HSE06 with spin–orbit coupling run on AgBSe2 (space group C2/c, No. 15), p-type conduction finished: Seebeck coefficient at 900 K (doping 1e+18 per cm³) = 667 μV/K, Seebeck coefficient at 900 K (doping 1e+19 per cm³) = 469 μV/K, Seebeck coefficient at 900 K (doping 1e+20 per cm³) = 273 μV/K, Seebeck coefficient at 900 K (doping 1e+21 per cm³) = 98 μV/K
r2SCAN with spin–orbit coupling run on Ag2CuAsSe4 (space group I-4, No. 82), CB electrons (remark: The undoped crystal's own electrons and holes change the coefficient by 10 μV/K or more up to 10¹⁹ per cm³ at 300 K, up to 10²⁰ at 600 K and up to 10²⁰ at 900 K, and the second set's often at heavier doping and lower temperature too. Those values hang on the gap, and on giving electrons and holes the same relaxation time. r2SCAN can close a real gap. HSE06 gives these bands a gap of 0.41 eV) finished: Seebeck coefficient at 900 K (doping 1e+18 per cm³) = -2 μV/K, Seebeck coefficient at 900 K (doping 1e+19 per cm³) = -13 μV/K, Seebeck coefficient at 900 K (doping 1e+20 per cm³) = -93 μV/K, Seebeck coefficient at 900 K (doping 1e+21 per cm³) = -91 μV/K
HSE06 with spin–orbit coupling run on strontium calcium zinc antimonide (SrCaZnSb2) (space group Cmc21, No. 36), CB electrons finished: Seebeck coefficient at 900 K (doping 1e+18 per cm³) = -124 μV/K, Seebeck coefficient at 900 K (doping 1e+19 per cm³) = -289 μV/K, Seebeck coefficient at 900 K (doping 1e+20 per cm³) = -144 μV/K
r2SCAN with spin–orbit coupling run on terlinguaite (Hg2OCl), CB electrons finished: Seebeck coefficient at 900 K (doping 1e+18 per cm³) = -724 μV/K, Seebeck coefficient at 900 K (doping 1e+19 per cm³) = -526 μV/K, Seebeck coefficient at 900 K (doping 1e+20 per cm³) = -328 μV/K, Seebeck coefficient at 900 K (doping 1e+21 per cm³) = -134 μV/K
HSE06 with spin–orbit coupling run on Cd2TeS (space group I-42d, No. 122), p-type conduction finished: Seebeck coefficient at 900 K (doping 1e+18 per cm³) = 665 μV/K, Seebeck coefficient at 900 K (doping 1e+19 per cm³) = 467 μV/K, Seebeck coefficient at 900 K (doping 1e+20 per cm³) = 279 μV/K, Seebeck coefficient at 900 K (doping 1e+21 per cm³) = 122 μV/K
r2SCAN with spin–orbit coupling run on PbFCl-type zirconium oxysulfide, CB electrons finished: Seebeck coefficient at 900 K (doping 1e+18 per cm³) = -536 μV/K, Seebeck coefficient at 900 K (doping 1e+19 per cm³) = -341 μV/K, Seebeck coefficient at 900 K (doping 1e+20 per cm³) = -159 μV/K
r2SCAN with spin–orbit coupling run on bismuth zinc fluoride (BiZnF5) (space group C2/c, No. 15), p-type conduction finished: Seebeck coefficient at 900 K (doping 1e+18 per cm³) = 775 μV/K, Seebeck coefficient at 900 K (doping 1e+19 per cm³) = 577 μV/K, Seebeck coefficient at 900 K (doping 1e+20 per cm³) = 378 μV/K, Seebeck coefficient at 900 K (doping 1e+21 per cm³) = 179 μV/K
r2SCAN with spin–orbit coupling run on Cu2ZnSnSe2S2 (space group Fmm2, No. 42), CB electrons (remark: The undoped crystal's own electrons and holes change the coefficient by 10 μV/K or more up to 10¹⁹ per cm³ at 600 K and up to 10¹⁹ at 900 K, and the second set's often at heavier doping and lower temperature too. Those values hang on the gap, and on giving electrons and holes the same relaxation time. r2SCAN usually makes a gap too narrow. HSE06 gives these bands a gap of 0.82 eV) finished: Seebeck coefficient at 900 K (doping 1e+18 per cm³) = -80 μV/K, Seebeck coefficient at 900 K (doping 1e+19 per cm³) = -122 μV/K, Seebeck coefficient at 900 K (doping 1e+20 per cm³) = -150 μV/K
r2SCAN with spin–orbit coupling run on barium monosilicide (space group Cmcm, No. 63), p-type conduction (remark: The undoped crystal's own electrons and holes change the coefficient by 10 μV/K or more up to 10²⁰ per cm³ at 300 K, up to 10²⁰ at 600 K and up to 10²¹ at 900 K, and the second set's often at heavier doping and lower temperature too. Those values, of which some even have their sign reversed, hang on the overlap, and on giving electrons and holes the same relaxation time. r2SCAN can close a real gap. HSE06 gives these bands no gap) finished: Seebeck coefficient at 900 K (doping 1e+18 per cm³) = -7 μV/K, Seebeck coefficient at 900 K (doping 1e+19 per cm³) = -6 μV/K, Seebeck coefficient at 900 K (doping 1e+20 per cm³) = -3 μV/K, Seebeck coefficient at 900 K (doping 1e+21 per cm³) = 20 μV/K
r2SCAN with spin–orbit coupling run on AgCN4H4 (space group P-1, No. 2), CB electrons finished: Seebeck coefficient at 900 K (doping 1e+18 per cm³) = -752 μV/K, Seebeck coefficient at 900 K (doping 1e+19 per cm³) = -554 μV/K, Seebeck coefficient at 900 K (doping 1e+20 per cm³) = -357 μV/K, Seebeck coefficient at 900 K (doping 1e+21 per cm³) = -167 μV/K
r2SCAN with spin–orbit coupling run on WSiO5 (space group C2/c), holes finished: Seebeck coefficient at 900 K (doping 1e+18 per cm³) = 823 μV/K, Seebeck coefficient at 900 K (doping 1e+19 per cm³) = 625 μV/K, Seebeck coefficient at 900 K (doping 1e+20 per cm³) = 427 μV/K, Seebeck coefficient at 900 K (doping 1e+21 per cm³) = 230 μV/K
HSE06 with spin–orbit coupling run on SiSeS (space group P21/c), holes finished: Seebeck coefficient at 900 K (doping 1e+18 per cm³) = 826 μV/K, Seebeck coefficient at 900 K (doping 1e+19 per cm³) = 628 μV/K, Seebeck coefficient at 900 K (doping 1e+20 per cm³) = 429 μV/K, Seebeck coefficient at 900 K (doping 1e+21 per cm³) = 230 μV/K
r2SCAN with spin–orbit coupling run on antifluorite magnesium stannide, CB electrons (remark: The undoped crystal's own electrons and holes change the coefficient by 10 μV/K or more up to 10¹⁹ per cm³ at 300 K, up to 10²⁰ at 600 K and up to 10²⁰ at 900 K, and the second set's often at heavier doping and lower temperature too. Those values hang on the gap, and on giving electrons and holes the same relaxation time. r2SCAN usually makes a gap too narrow. HSE06 gives these bands a gap of 0.03 eV) finished: Seebeck coefficient at 900 K (doping 1e+18 per cm³) = -58 μV/K, Seebeck coefficient at 900 K (doping 1e+19 per cm³) = -75 μV/K, Seebeck coefficient at 900 K (doping 1e+20 per cm³) = -175 μV/K, Seebeck coefficient at 900 K (doping 1e+21 per cm³) = -114 μV/K
r2SCAN with spin–orbit coupling run on lanthanum yttrium sulfide (LaY3S6) (space group P21/m, No. 11), p-type conduction finished: Seebeck coefficient at 900 K (doping 1e+18 per cm³) = 601 μV/K, Seebeck coefficient at 900 K (doping 1e+19 per cm³) = 404 μV/K, Seebeck coefficient at 900 K (doping 1e+20 per cm³) = 210 μV/K, Seebeck coefficient at 900 K (doping 1e+21 per cm³) = 54 μV/K
HSE06 with spin–orbit coupling run on rock salt cesium hydride (space group Fm-3m, No. 225), CB electrons finished: Seebeck coefficient at 900 K (doping 1e+18 per cm³) = -657 μV/K, Seebeck coefficient at 900 K (doping 1e+19 per cm³) = -459 μV/K, Seebeck coefficient at 900 K (doping 1e+20 per cm³) = -265 μV/K, Seebeck coefficient at 900 K (doping 1e+21 per cm³) = -101 μV/K
r2SCAN with spin–orbit coupling run on barium strontium scandium oxide (BaSr2Sc2O6) (space group I4/mmm, No. 139), p-type conduction finished: Seebeck coefficient at 900 K (doping 1e+18 per cm³) = 747 μV/K, Seebeck coefficient at 900 K (doping 1e+19 per cm³) = 549 μV/K, Seebeck coefficient at 900 K (doping 1e+20 per cm³) = 353 μV/K, Seebeck coefficient at 900 K (doping 1e+21 per cm³) = 169 μV/K
HSE06 with spin–orbit coupling run on tungsten molybdenum selenide (WMo2Se6) (space group P3m1, No. 156), p-type conduction finished: Seebeck coefficient at 900 K (doping 1e+18 per cm³) = 576 μV/K, Seebeck coefficient at 900 K (doping 1e+19 per cm³) = 382 μV/K, Seebeck coefficient at 900 K (doping 1e+20 per cm³) = 204 μV/K, Seebeck coefficient at 900 K (doping 1e+21 per cm³) = 97 μV/K
r2SCAN with spin–orbit coupling run on magnesium sulfide (space group R3m, No. 160), p-type conduction finished: Seebeck coefficient at 900 K (doping 1e+18 per cm³) = 803 μV/K, Seebeck coefficient at 900 K (doping 1e+19 per cm³) = 605 μV/K, Seebeck coefficient at 900 K (doping 1e+20 per cm³) = 409 μV/K, Seebeck coefficient at 900 K (doping 1e+21 per cm³) = 231 μV/K
r2SCAN with spin–orbit coupling run on rubidium dodecahydro-closo-dodecaborate (space group Fm-3, No. 202), CB electrons finished: Seebeck coefficient at 900 K (doping 1e+18 per cm³) = -562 μV/K, Seebeck coefficient at 900 K (doping 1e+19 per cm³) = -365 μV/K, Seebeck coefficient at 900 K (doping 1e+20 per cm³) = -178 μV/K
r2SCAN with spin–orbit coupling run on CaAg2SnS4 (space group I-42m), holes finished: Seebeck coefficient at 900 K (doping 1e+18 per cm³) = 800 μV/K, Seebeck coefficient at 900 K (doping 1e+19 per cm³) = 604 μV/K, Seebeck coefficient at 900 K (doping 1e+20 per cm³) = 407 μV/K, Seebeck coefficient at 900 K (doping 1e+21 per cm³) = 220 μV/K
r2SCAN with spin–orbit coupling run on yttrium bismuth selenide (YBiSe3) (space group P21/m, No. 11), CB electrons (remark: The undoped crystal's own electrons and holes change the coefficient by 10 μV/K or more up to 10¹⁸ per cm³ at 900 K, and the second set's often at heavier doping and lower temperature too. Those values hang on the gap, and on giving electrons and holes the same relaxation time. r2SCAN usually makes a gap too narrow. HSE06 gives these bands a gap of 1.04 eV) finished: Seebeck coefficient at 900 K (doping 1e+18 per cm³) = -409 μV/K, Seebeck coefficient at 900 K (doping 1e+19 per cm³) = -395 μV/K, Seebeck coefficient at 900 K (doping 1e+20 per cm³) = -211 μV/K, Seebeck coefficient at 900 K (doping 1e+21 per cm³) = -58 μV/K
HSE06 with spin–orbit coupling run on K4Ru(NO2)6 (space group R-3), holes (remark: The holes are so heavy that they may hop rather than move in bands, which the calculation assumes) finished: Seebeck coefficient at 900 K (doping 1e+18 per cm³) = 809 μV/K, Seebeck coefficient at 900 K (doping 1e+19 per cm³) = 611 μV/K, Seebeck coefficient at 900 K (doping 1e+20 per cm³) = 413 μV/K, Seebeck coefficient at 900 K (doping 1e+21 per cm³) = 218 μV/K
r2SCAN with spin–orbit coupling run on pyrochlore Y2Hf2O7 (space group Fd-3m), electrons finished: Seebeck coefficient at 900 K (doping 1e+18 per cm³) = -593 μV/K, Seebeck coefficient at 900 K (doping 1e+19 per cm³) = -396 μV/K, Seebeck coefficient at 900 K (doping 1e+20 per cm³) = -207 μV/K, Seebeck coefficient at 900 K (doping 1e+21 per cm³) = -64 μV/K
HSE06 with spin–orbit coupling run on strontium zirconate (space group Imma, No. 74), CB electrons finished: Seebeck coefficient at 900 K (doping 1e+18 per cm³) = -641 μV/K, Seebeck coefficient at 900 K (doping 1e+19 per cm³) = -444 μV/K, Seebeck coefficient at 900 K (doping 1e+20 per cm³) = -257 μV/K, Seebeck coefficient at 900 K (doping 1e+21 per cm³) = -131 μV/K
r2SCAN with spin–orbit coupling run on Ag2MgSiSe3S (space group Cm, No. 8), p-type conduction finished: Seebeck coefficient at 900 K (doping 1e+18 per cm³) = 739 μV/K, Seebeck coefficient at 900 K (doping 1e+19 per cm³) = 543 μV/K, Seebeck coefficient at 900 K (doping 1e+20 per cm³) = 346 μV/K, Seebeck coefficient at 900 K (doping 1e+21 per cm³) = 161 μV/K
r2SCAN with spin–orbit coupling run on Mg2CdSe3 (space group Cc), electrons finished: Seebeck coefficient at 900 K (doping 1e+18 per cm³) = -432 μV/K, Seebeck coefficient at 900 K (doping 1e+19 per cm³) = -240 μV/K, Seebeck coefficient at 900 K (doping 1e+20 per cm³) = -88 μV/K
HSE06 with spin–orbit coupling run on AgScCr2O8·2H2O (space group P-1), holes (remark: The holes are so heavy that they may hop rather than move in bands, which the calculation assumes) finished: Seebeck coefficient at 900 K (doping 1e+18 per cm³) = 778 μV/K, Seebeck coefficient at 900 K (doping 1e+19 per cm³) = 580 μV/K, Seebeck coefficient at 900 K (doping 1e+20 per cm³) = 381 μV/K, Seebeck coefficient at 900 K (doping 1e+21 per cm³) = 176 μV/K
r2SCAN with spin–orbit coupling run on Cu2ZnSiTe2S2 (space group C2, No. 5), CB electrons finished: Seebeck coefficient at 900 K (doping 1e+18 per cm³) = -557 μV/K, Seebeck coefficient at 900 K (doping 1e+19 per cm³) = -371 μV/K, Seebeck coefficient at 900 K (doping 1e+20 per cm³) = -201 μV/K, Seebeck coefficient at 900 K (doping 1e+21 per cm³) = -94 μV/K
r2SCAN with spin–orbit coupling run on barium metavanadate (space group C222, No. 21), CB electrons finished: Seebeck coefficient at 900 K (doping 1e+18 per cm³) = -780 μV/K, Seebeck coefficient at 900 K (doping 1e+19 per cm³) = -582 μV/K, Seebeck coefficient at 900 K (doping 1e+20 per cm³) = -383 μV/K, Seebeck coefficient at 900 K (doping 1e+21 per cm³) = -181 μV/K
r2SCAN with spin–orbit coupling run on strontium metatantalate (space group P-31m, No. 162), CB electrons finished: Seebeck coefficient at 900 K (doping 1e+18 per cm³) = -867 μV/K, Seebeck coefficient at 900 K (doping 1e+19 per cm³) = -669 μV/K, Seebeck coefficient at 900 K (doping 1e+20 per cm³) = -471 μV/K, Seebeck coefficient at 900 K (doping 1e+21 per cm³) = -277 μV/K
HSE06 with spin–orbit coupling run on barium strontium hafnium oxide (BaSr2Hf2O7) (space group I4/mmm, No. 139), p-type conduction finished: Seebeck coefficient at 900 K (doping 1e+18 per cm³) = 810 μV/K, Seebeck coefficient at 900 K (doping 1e+19 per cm³) = 611 μV/K, Seebeck coefficient at 900 K (doping 1e+20 per cm³) = 414 μV/K, Seebeck coefficient at 900 K (doping 1e+21 per cm³) = 229 μV/K
HSE06 with spin–orbit coupling run on BaGe2S5 (space group Fd-3m, No. 227), CB electrons finished: Seebeck coefficient at 900 K (doping 1e+18 per cm³) = -714 μV/K, Seebeck coefficient at 900 K (doping 1e+19 per cm³) = -516 μV/K, Seebeck coefficient at 900 K (doping 1e+20 per cm³) = -318 μV/K, Seebeck coefficient at 900 K (doping 1e+21 per cm³) = -129 μV/K